According to the study of adsorption in HSE06+D4 (starting from r2SCAN's structures), C$_4$Hg$_2$Sc$_2$Ta$_3$ (0001) (P$\bar{3}$m1, no. 164) has an adsorption energy of O by HSE06+D4 of 1.68 eV.